Computed values

Q: What does r2SCAN give for La4In3Si (Pmm2)?
A: The g(EF) is 0.51 per eV per atom.

Q: What does r2SCAN give for CaAlPaO5 (C2/c)?
A: The effective hole mass along a direction 8° from the a axis is 2.2 m₀, the effective mass of holes in the b direction is 3.6 m₀ and the hole eff. mass (8° from ab-plane normal) is 4.3 m₀.

Q: What does r²SCAN+U give for Cr2SnV3(PO4)6 (P1)?
A: The total magnetic moment per atom is 0.25 μB per atom.

Task: estimate the r²SCAN+rVV10 result for K2AgSbBr6 (P21/c).
Answer: electron occupation of the 5p subshell per antimony atom 2.1, electron occupation of the 4p subshell per bromine atom 5.5 and occupied Br 4p band centre relative to the VBM -2.60 eV

Task: estimate the r2SCAN result for Y3RhSe2 (Immm).
Answer: 4d-projected local density of states at the Fermi level per eV per yttrium atom 0.73, 4d-projected local density of states at the Fermi level per eV per rhodium atom 0.13 and 4p-projected local density of states at the Fermi level per eV per selenium atom 0.074

Q: What does r2SCAN give for Mg4NiZn3 (P4/mmm)?
A: The electron occupation of the 3d subshell per nickel atom is 9.1, the Ni 3d-band center vs. EF (occupied states) is -1.57 eV, the electron occupation of the 3d subshell per zinc atom is 10 and the Zn 3d-band center vs. EF (occupied states) is -7.71 eV.

Task: estimate the GW (G0W0@r²SCAN) result for Cu(C4H4N2)(SCN) (P21).
Answer: Z(VBM) 0.70 and spectral weight of the quasiparticle peak at the CBM 0.76

Task: estimate the r2SCAN result for Zr2Ni9Zn (P4/mmm).
Answer: interband contribution to ε2 at 0.5 eV 34, interband contribution to ε2 at 0.75 eV 26, interband contribution to ε2 at 1 eV 29, interband contribution to ε2 at 1.25 eV 41, interband contribution to ε2 at 1.5 eV 53 and interband contribution to ε2 at 2 eV 34

Q: What does r2SCAN give for EuPd3 (Pm-3m)?
A: The atomic volume is 17.9 Å^3/atom.

Task: estimate the r2SCAN result for Y4GeAsSe2 (P2/m).
Answer: modulus of rigidity (G) 52.0 GPa, Young's modulus 127 GPa, Poisson's ratio 0.22, density ρ 5.55 g/cm3, bulk modulus (K) 76.6 GPa and universal anisotropy index A^U 0.50

Q: What does r2SCAN give for CaAu4InGa2 (R-3m)?
A: The Vzz at the Ca nucleus is 0.31 ×10²¹ V/m², the quadrupole asymmetry parameter for calcium is 0.00, the Ca NQCC (absolute value) is 0.302 MHz, the highest-frequency Ca NQR line is 0.065 MHz, the Vzz at the In nucleus is 2.20 ×10²¹ V/m² and the quadrupole asymmetry parameter for indium is 0.00.

Q: What does r2SCAN give for W2FeB2 (Immm)?
A: The CIELAB lightness is 80, the a* is -1, the CIELAB yellow-blue coordinate b* is 6 and the CIELAB chroma C* is 6.

Q: What does r²SCAN+U give for Cs2RbMo3F12 (R-3m)?
A: The total magnetic moment per atom is 0.17 μB per atom.

Task: estimate the r2SCAN result for Mg3Ir2Ga9 (Immm).
Answer: E_form -0.27 eV atom⁻¹

Q: What does r2SCAN give for La2NiGe3 (P6/mmm)?
A: The volume-normalized absorption cross section of a small nanosphere in water (400–700 nm) is 15 μm²/μm³ and the volume-normalized absorption cross section of a small nanosphere in water (700–1350 nm) is 4.6 μm²/μm³.

Q: What does r2SCAN give for BaAg6Sn2 (P4/mmm)?
A: The g(EF) is 0.29 per eV per atom.

Task: estimate the r²SCAN+rVV10 shifted to the HSE06 gap result for RbTbTe4 (P4/nbm) (remark: 4f levels left out).
Answer: calculated excess of the optical onset over the energy gap 1.22 eV, photon energy at which the direct absorption coefficient reaches 10 μm⁻¹ 2.01 eV, α_dir(589 nm) 12 per μm and η_max of an ideal 0.5 μm thick solar cell (direct transitions only) 6.0 %

Task: estimate the r²SCAN+U result for TbFe3(BO3)4 (terbium iron borate) (P3121) (remark: 4f levels left out).
Answer: ΔE_hull 18 meV/atom, density ρ 4.69 g/cm3 and net magnetisation without the 4f contribution 0.00 μB per formula unit

Q: What does r2SCAN give for W2Co (I4/mcm)?
A: The plasma energy ħω_p is 3.27 eV, the vF,rms is 2.68 ×10⁵ m/s, the bulk resistivity × electron mean free path is 13.4 ×10⁻¹⁶ Ω m², the minimum unscreened plasma frequency is 2.93 eV, the Drude plasma energy (maximum over directions) is 3.85 eV and the electrical resistivity times electron mean free path (ρ·λ) for transport along the best axis is 10.0 ×10⁻¹⁶ Ω m².

Q: What does r2SCAN give for TmNiBi (F-43m)?
A: The splitting of the top two valence bands is 0.00 eV.

Q: What does r2SCAN give for EuOsRhSi2 (I-4m2)?
A: The mean Bader atomic volume of europium is 17.7 Å³, the mean Bader atomic volume of osmium is 22.4 Å³, the mean Bader atomic volume of rhodium is 18.8 Å³ and the mean Bader atomic volume of silicon is 13.7 Å³.

Task: estimate the r²SCAN+rVV10 result for Cs4ICl3 (Cmmm).
Answer: splitting of the top two valence bands 0.09 eV

Q: What does r2SCAN give for YTiAsO (P4/nmm)?
A: The average Bader charge of Y is 2.12 e, the average Bader charge of Ti is 1.10 e, the average Bader charge of As is -1.79 e and the average Bader charge of O is -1.44 e.

Q: What does r2SCAN give for Er2WO6 (P2/c)?
A: The conduction-band density-of-states effective mass is 8.2 m₀, the effective density of states in the conduction band at 300 K is 5.9e+20 cm^-3, the energy offset of the second conduction band from the first is 0.00 eV, the effective mass of a hole (m*h) is 5.1 m₀, the density-of-states mass md* for holes is 9.1 m₀ and the NV (300 K) is 6.9e+20 cm^-3.

Task: estimate the r2SCAN result for BaAl5 (P6/mmm).
Answer: CIELAB lightness 85, a* -1, CIELAB yellow-blue coordinate b* -5 and CIELAB chroma C* 5

Q: What does r2SCAN give for Ag2Au3 (P4/m)?
A: The average interband dielectric loss factor ε″ over the 800–2500 nm band is 13.

Q: What does r²SCAN+rVV10 give for CaGaSb (Pnma)?
A: The electron occupation of the 4s subshell per gallium atom is 1.5, the occupied Ga 4s band centre relative to the VBM is -6.06 eV, the electron occupation of the 4p subshell per gallium atom is 2.3, the occupied Ga 4p band centre relative to the VBM is -3.15 eV, the electron occupation of the 5s subshell per antimony atom is 1.5 and the occupied Sb 5s band centre relative to the VBM is -9.76 eV.

Q: What does r2SCAN give for Sr5ZnIn2 (Pbam)?
A: The atomic volume is 36.4 Å^3/atom.

Task: estimate the r2SCAN result for Hf3ZrN (Pm-3m).
Answer: volume-normalized absorption cross section of a small nanosphere in water (400–700 nm) 15 μm²/μm³ and volume-normalized absorption cross section of a small nanosphere in water (700–1350 nm) 5.3 μm²/μm³

Task: estimate the r2SCAN result for Hf3NbAl2 (P-3m1).
Answer: plasma energy ħω_p 2.70 eV, vF,rms 2.48 ×10⁵ m/s, bulk resistivity × electron mean free path 18.4 ×10⁻¹⁶ Ω m², minimum unscreened plasma frequency 2.48 eV, Drude plasma energy (maximum over directions) 3.09 eV and electrical resistivity times electron mean free path (ρ·λ) for transport along the best axis 15.3 ×10⁻¹⁶ Ω m²

Task: estimate the r2SCAN result for LaNiPt2Al4 (R-3m).
Answer: resistivity × MFP, worst axis 21.6 ×10⁻¹⁶ Ω m²

Q: What does r2SCAN give for VNi (Pmma)?
A: The largest local spin moment inside an integration sphere is 0.96 Bohr magnetons.